compound, case, method, electron affinity (EA) [eV]
arsenious oxide, 2D sheet, DFT (PBEsol), 2.31